Q: What does PBE+D3(BJ) give for NbMoS3Se [P3m1] (at 6 GPa)?
A: The ΔV/V is -8.026 %.

Task: estimate the PBEsol result for hexagonal-diamond Ge [P63/mmc] (at 3 GPa).
Answer: ΔV/V -4.040 %

Q: What does LDA give for AgGaOTe [R3m] (at 4 GPa)?
A: The ΔV/V is -6.642 %.

Task: estimate the PBE result for hexagonal MgB2 (at 6 GPa).
Answer: ΔV/V -3.783 %

Q: What does r²SCAN give for ordered Sn0.5Ge0.5Pb2 [P3m1] (at 1 GPa)?
A: The ΔV/V is -2.709 %.

Task: estimate the rev-vdW-DF2 result for CaInNH2 [P-6m2] (at 2 GPa).
Answer: ΔV/V -11.44 %

Q: What does PBEsol give for Pb2SnTiO6 [P4mm] (at 3 GPa)?
A: The ΔV/V is -2.085 %.

Task: estimate the PBE result for Hf3BC2 [I4/mmm] (at 8 GPa).
Answer: ΔV/V -3.441 %

Q: What does PBEsol give for MnTe [P63/mmc] (at 0.5 GPa)?
A: The ΔV/V is -1.242 %.

Task: estimate the LDA result for TaSi [P63/mmc] (at 3 GPa).
Answer: ΔV/V -2.141 %

Task: estimate the PBEsol result for ordered Si0.5Ge0.2Sn0.3 [R3m] (at 6 GPa).
Answer: ΔV/V -7.402 %

Q: What does PBEsol give for Au4GaPb [R3] (at 3 GPa)?
A: The ΔV/V is -2.951 %.

Task: estimate the PBE+D3(BJ) result for ordered MgBr1.5I0.5 [P3m1] (at 2 GPa).
Answer: ΔV/V -7.750 %

Q: What does PBEsol give for InTaO2 [R-3m] (at 5 GPa)?
A: The ΔV/V is -10.47 %.

Q: What does PBEsol give for FeAlO3 [R32] (at 6 GPa)?
A: The ΔV/V is -2.691 %.

Task: estimate the PBE result for MgZnNI [R3m] (at 12 GPa).
Answer: ΔV/V -12.85 %